First-principles data

[r2SCAN] O_i at the asymmetric 64° GB (8 -9 1 12)/(3 2 -5 -18), hcp Ru, MLFF-screened site, rank 47 out of 159 counting from the most stable, areal solute concentration 0.8 atoms/nm²: shortest O-Ru distance = 1.97 Å, Bader charge of the O solute = -0.99 e, Voronoi volume of the O solute = 10.2 Å³